DFT results

We ran PBE+D3(BJ) on a nanosheet of Sb₂SSeTe (R3m, rhombohedral) (1 layer) and found that its formation energy is -0.16 eV/atom. When Pd4S (P-421c) is measured, the formation enthalpy is -16.5 kcal/mol (298 K). When Pd$_4$S (P$\bar{4}$2$_1$c, No. 114) is calculated with GGA-PBEsol, the formation energy is -0.24 eV/atom.